Simulation summary

(10-11)-oriented Ir3Cu2 surface (space group R-3m), 4.6 Å thick film by GGA-PBEsol (remark: doubtful: the cells may differ in a second way, such as a distortion that only some of them made, so their differences needn't come from the stated change) -> surface energy 2.7 J/m²